Simulation summary

Q: What does r²SCAN give for La2Pd6Ge in R-3m?
A: The V/N is 19 Å³ per atom.

Q: What does r²SCAN give for IrSbAs in P21/c?
A: The V/N is 20 Å³ per atom.

Q: What does r²SCAN give for the lead yttrium oxide PbY2O5 in No. 55?
A: The V/N is 12 Å³ per atom.

Task: estimate the r²SCAN result for Th3As2N2 in No. 12.
Answer: V/N 23 Å³ per atom